Simulation summary

According to PBEsol, Ti2Al3Ru3 (space group R-3m, no. 166) has an elastic tensor component C33 of 312.2 GPa, an elastic tensor component C44 of 69.04 GPa, a Poisson's ratio from the Hill-averaged bulk and shear moduli of 0.315, a longitudinal sound velocity v_l (polycrystalline) of 6.218 km/s, a transverse acoustic velocity v_T in polycrystalline form of 3.232 km/s and an elastic-constant Debye temperature T_D of 441.6 K.
At the r2SCAN level, Cs2MgSnSe4 (space group I-42m, no. 121) shows an elastic tensor component C33 of 73.84 GPa, an elastic tensor component C44 of 9.36 GPa, a Poisson's ratio from the Hill-averaged bulk and shear moduli of 0.265, a longitudinal sound velocity v_l (polycrystalline) of 2.846 km/s, a transverse acoustic velocity v_T in polycrystalline form of 1.609 km/s and an elastic-constant Debye temperature T_D of 165.1 K.
At the HSE06 level, CaInBr3 (space group R3m, no. 160) shows an elastic tensor component C33 of 23.07 GPa, an elastic tensor component C44 of 11.29 GPa, a Poisson's ratio from the Hill-averaged bulk and shear moduli of 0.292, a longitudinal sound velocity v_l (polycrystalline) of 2.836 km/s, a transverse acoustic velocity v_T in polycrystalline form of 1.536 km/s and an elastic-constant Debye temperature T_D of 151.6 K.
According to vdW-DF3-opt2, KPb2F5 (space group I4/mmm) has an elastic tensor component C33 of 31.48 GPa, an elastic tensor component C44 of 12.04 GPa, a Poisson's ratio from the Hill-averaged bulk and shear moduli of 0.249, a longitudinal sound velocity v_l (polycrystalline) of 2.896 km/s, a transverse acoustic velocity v_T in polycrystalline form of 1.675 km/s and an elastic-constant Debye temperature T_D of 212.2 K.
According to r²SCAN+D3(BJ), 1T-zirconium disulphide has an elastic tensor component C33 of 38.64 GPa, an elastic tensor component C44 of 10.18 GPa and a Poisson's ratio from the Hill-averaged bulk and shear moduli of 0.222.
At the PBEsol level, YSc2As3 (space group I4/mmm) shows an elastic tensor component C33 of 209.4 GPa, an elastic tensor component C44 of 40.08 GPa, a Poisson's ratio from the Hill-averaged bulk and shear moduli of 0.240, a longitudinal sound velocity v_l (polycrystalline) of 5.546 km/s, a transverse acoustic velocity v_T in polycrystalline form of 3.244 km/s and an elastic-constant Debye temperature T_D of 386.6 K.
At the LDA+U level, C4Cl3CoO4Pb (space group R3, no. 146) shows an elastic tensor component C33 of 31.31 GPa, an elastic tensor component C44 of 5.98 GPa and a Poisson's ratio from the Hill-averaged bulk and shear moduli of 0.344.
At the PBEsol level, CuReO4 (copper(I) perrhenate) (space group I4_1cd, no. 110) shows an elastic tensor component C33 of 65.56 GPa, an elastic tensor component C44 of 13.94 GPa, a Poisson's ratio from the Hill-averaged bulk and shear moduli of 0.379, a longitudinal sound velocity v_l (polycrystalline) of 3.200 km/s, a transverse acoustic velocity v_T in polycrystalline form of 1.415 km/s and an elastic-constant Debye temperature T_D of 193.5 K.
According to r2SCAN, LuPt5As (space group P4/mmm, no. 123) has an elastic tensor component C33 of 295.4 GPa, an elastic tensor component C44 of 62.88 GPa, a Poisson's ratio from the Hill-averaged bulk and shear moduli of 0.348, a longitudinal sound velocity v_l (polycrystalline) of 4.093 km/s, a transverse acoustic velocity v_T in polycrystalline form of 1.974 km/s and an elastic-constant Debye temperature T_D of 258.2 K.
At the LDA level, La2Cr2CSi2 (space group I4/mmm, no. 139) shows an elastic tensor component C33 of 64.87 GPa, an elastic tensor component C44 of 31.17 GPa, a Poisson's ratio from the Hill-averaged bulk and shear moduli of 0.189, a longitudinal sound velocity v_l (polycrystalline) of 4.728 km/s, a transverse acoustic velocity v_T in polycrystalline form of 2.929 km/s and an elastic-constant Debye temperature T_D of 372.1 K.
At the HSE06 level, VMoNi8 (space group P4/m, no. 83) shows an elastic tensor component C33 of 309.5 GPa, an elastic tensor component C44 of 128.1 GPa, a Poisson's ratio from the Hill-averaged bulk and shear moduli of 0.334, a longitudinal sound velocity v_l (polycrystalline) of 6.178 km/s, a transverse acoustic velocity v_T in polycrystalline form of 3.087 km/s and an elastic-constant Debye temperature T_D of 463.7 K.
According to r2SCAN, IrCo3Al4 (space group P4/mmm) has an elastic tensor component C33 of 372.8 GPa, an elastic tensor component C44 of 153.5 GPa, a Poisson's ratio from the Hill-averaged bulk and shear moduli of 0.239, a longitudinal sound velocity v_l (polycrystalline) of 6.823 km/s, a transverse acoustic velocity v_T in polycrystalline form of 3.996 km/s and an elastic-constant Debye temperature T_D of 578.7 K.
According to r2SCAN, Ta2W2Ru (space group I4/mmm, no. 139) has an elastic tensor component C33 of 439.3 GPa, an elastic tensor component C44 of 112.1 GPa, a Poisson's ratio from the Hill-averaged bulk and shear moduli of 0.329, a longitudinal sound velocity v_l (polycrystalline) of 4.974 km/s, a transverse acoustic velocity v_T in polycrystalline form of 2.511 km/s and an elastic-constant Debye temperature T_D of 331.1 K.
At the HSE06 level, Ba2SrCl6 (space group P-62m, no. 189) shows an elastic tensor component C33 of 53.44 GPa, an elastic tensor component C44 of 18.12 GPa, a Poisson's ratio from the Hill-averaged bulk and shear moduli of 0.310, a longitudinal sound velocity v_l (polycrystalline) of 3.910 km/s, a transverse acoustic velocity v_T in polycrystalline form of 2.053 km/s and an elastic-constant Debye temperature T_D of 225.0 K.
According to r2SCAN, Hf4MnPd3 (space group P4/mmm, no. 123) has an elastic tensor component C33 of 222.0 GPa, an elastic tensor component C44 of 46.95 GPa, a Poisson's ratio from the Hill-averaged bulk and shear moduli of 0.380, a longitudinal sound velocity v_l (polycrystalline) of 4.126 km/s, a transverse acoustic velocity v_T in polycrystalline form of 1.813 km/s and an elastic-constant Debye temperature T_D of 235.1 K.
At the r2SCAN level, CuInBr4 (space group I-4, no. 82) shows an elastic tensor component C33 of 19.89 GPa, an elastic tensor component C44 of 10.27 GPa, a Poisson's ratio from the Hill-averaged bulk and shear moduli of 0.243, a longitudinal sound velocity v_l (polycrystalline) of 2.048 km/s, a transverse acoustic velocity v_T in polycrystalline form of 1.194 km/s and an elastic-constant Debye temperature T_D of 124.6 K.
At the rVV10 level, As2SeTe2 (space group R-3m, no. 166) (on the lattice of Sc2SeTe2) shows an elastic tensor component C33 of 35.94 GPa, an elastic tensor component C44 of 15.04 GPa and a Poisson's ratio from the Hill-averaged bulk and shear moduli of 0.252.
At the PBEsol level, Ga4AlSb5 (space group Cm, no. 8) (remark: doubtful: it relaxed to a cell whose proportions differ from the given one's by over 8%) shows an elastic tensor component C33 of 104.4 GPa, an elastic tensor component C44 of 26.84 GPa, a Poisson's ratio from the Hill-averaged bulk and shear moduli of 0.255, a Vickers hardness predicted by an empirical model of 4.613 GPa, a longitudinal sound velocity v_l (polycrystalline) of 4.190 km/s and a transverse acoustic velocity v_T in polycrystalline form of 2.403 km/s.
At the PBEsol level, AuRhO2 (space group R-3m, no. 166) shows an elastic tensor component C33 of 380.0 GPa, an elastic tensor component C44 of 32.17 GPa, a Poisson's ratio from the Hill-averaged bulk and shear moduli of 0.382, a longitudinal sound velocity v_l (polycrystalline) of 4.852 km/s, a transverse acoustic velocity v_T in polycrystalline form of 2.122 km/s and an elastic-constant Debye temperature T_D of 307.8 K.
At the PBEsol level, GeSi4 (space group I4_1/amd, no. 141) shows an elastic tensor component C33 of 148.6 GPa, an elastic tensor component C44 of 71.73 GPa, a Poisson's ratio from the Hill-averaged bulk and shear moduli of 0.225, a Vickers hardness predicted by an empirical model of 9.018 GPa, a longitudinal sound velocity v_l (polycrystalline) of 7.500 km/s and a transverse acoustic velocity v_T in polycrystalline form of 4.466 km/s. As measured, Si0.8Ge0.2 (alloy, Fd-3m) has a Poisson's ratio of 0.235 (polycrystal, n-type, ball milled and hot pressed) and a nanoindentation hardness of 13.7 GPa (polycrystal, n-type, ball milled, spark plasma sintered).
According to PBEsol, Pd6S (space group R-3m, no. 166) has an elastic tensor component C33 of 305.3 GPa, an elastic tensor component C44 of 21.76 GPa, a Poisson's ratio from the Hill-averaged bulk and shear moduli of 0.450, a longitudinal sound velocity v_l (polycrystalline) of 4.386 km/s, a transverse acoustic velocity v_T in polycrystalline form of 1.329 km/s and an elastic-constant Debye temperature T_D of 184.9 K.
According to PBEsol, TaRhAl5 (space group P4/mmm) has an elastic tensor component C33 of 244.8 GPa, an elastic tensor component C44 of 77.65 GPa, a Poisson's ratio from the Hill-averaged bulk and shear moduli of 0.287, a longitudinal sound velocity v_l (polycrystalline) of 6.032 km/s, a transverse acoustic velocity v_T in polycrystalline form of 3.296 km/s and an elastic-constant Debye temperature T_D of 434.4 K.
At the PBEsol level, Ca3SO6 (space group R-3, no. 148) shows an elastic tensor component C33 of 244.1 GPa, an elastic tensor component C44 of 48.99 GPa, a Poisson's ratio from the Hill-averaged bulk and shear moduli of 0.326, a longitudinal sound velocity v_l (polycrystalline) of 7.527 km/s, a transverse acoustic velocity v_T in polycrystalline form of 3.821 km/s and an elastic-constant Debye temperature T_D of 570.6 K.
At the PBEsol level, Sc2CuIn3 (space group P3m1, no. 156) shows an elastic tensor component C33 of 105.1 GPa, an elastic tensor component C44 of 53.31 GPa, a Poisson's ratio from the Hill-averaged bulk and shear moduli of 0.264, a longitudinal sound velocity v_l (polycrystalline) of 4.491 km/s, a transverse acoustic velocity v_T in polycrystalline form of 2.544 km/s and an elastic-constant Debye temperature T_D of 306.7 K.
At the PBEsol level, RbLiZrF6 (space group P312) shows an elastic tensor component C33 of 34.22 GPa, an elastic tensor component C44 of 12.61 GPa, a Poisson's ratio from the Hill-averaged bulk and shear moduli of 0.307, a longitudinal sound velocity v_l (polycrystalline) of 3.574 km/s, a transverse acoustic velocity v_T in polycrystalline form of 1.885 km/s and an elastic-constant Debye temperature T_D of 243.6 K.
According to r2SCAN, Ag4Sn (space group R-3m, no. 166) has an elastic tensor component C33 of 128.1 GPa, an elastic tensor component C44 of 18.10 GPa, a Poisson's ratio from the Hill-averaged bulk and shear moduli of 0.362, a longitudinal sound velocity v_l (polycrystalline) of 3.499 km/s, a transverse acoustic velocity v_T in polycrystalline form of 1.627 km/s and an elastic-constant Debye temperature T_D of 204.1 K.
According to r2SCAN, Sc2InTe (space group P6_3/mmc, no. 194) (on the lattice of Sc2InSe) has an elastic tensor component C33 of 152.2 GPa, an elastic tensor component C44 of 77.38 GPa, a Poisson's ratio from the Hill-averaged bulk and shear moduli of 0.321, a longitudinal sound velocity v_l (polycrystalline) of 5.054 km/s, a transverse acoustic velocity v_T in polycrystalline form of 2.594 km/s and an elastic-constant Debye temperature T_D of 305.9 K.
According to r2SCAN, Mo2CrNbN4 (space group P-3m1, no. 164) has an elastic tensor component C33 of 773.0 GPa, an elastic tensor component C44 of 233.2 GPa, a Poisson's ratio from the Hill-averaged bulk and shear moduli of 0.236, a longitudinal sound velocity v_l (polycrystalline) of 8.837 km/s, a transverse acoustic velocity v_T in polycrystalline form of 5.193 km/s and an elastic-constant Debye temperature T_D of 802.4 K.
At the CAM-B3LYP+SOC level, TlLuTe2 (space group P6_3/mmc, no. 194) shows an elastic tensor component C33 of 58.15 GPa, an elastic tensor component C44 of 16.16 GPa, a Poisson's ratio from the Hill-averaged bulk and shear moduli of 0.261, a longitudinal sound velocity v_l (polycrystalline) of 2.757 km/s, a transverse acoustic velocity v_T in polycrystalline form of 1.567 km/s and an elastic-constant Debye temperature T_D of 158.4 K.
At the PBEsol level, Sc4CoCu2Ga (space group R-3m, no. 166) shows an elastic tensor component C33 of 190.6 GPa, an elastic tensor component C44 of 45.05 GPa, a Poisson's ratio from the Hill-averaged bulk and shear moduli of 0.306, a longitudinal sound velocity v_l (polycrystalline) of 5.449 km/s, a transverse acoustic velocity v_T in polycrystalline form of 2.882 km/s and an elastic-constant Debye temperature T_D of 377.4 K.
According to PBEsol, NaMg2AlSe4 (space group I-42m, no. 121) has an elastic tensor component C33 of 34.93 GPa, an elastic tensor component C44 of 20.77 GPa, a Poisson's ratio from the Hill-averaged bulk and shear moduli of 0.366, a longitudinal sound velocity v_l (polycrystalline) of 4.044 km/s, a transverse acoustic velocity v_T in polycrystalline form of 1.859 km/s and an elastic-constant Debye temperature T_D of 210.1 K.
At the HSEsol level, Sc2OsNi (space group P4/mmm) shows an elastic tensor component C33 of 258.8 GPa, an elastic tensor component C44 of 59.31 GPa, a Poisson's ratio from the Hill-averaged bulk and shear moduli of 0.280, a longitudinal sound velocity v_l (polycrystalline) of 5.263 km/s, a transverse acoustic velocity v_T in polycrystalline form of 2.908 km/s and an elastic-constant Debye temperature T_D of 385.5 K.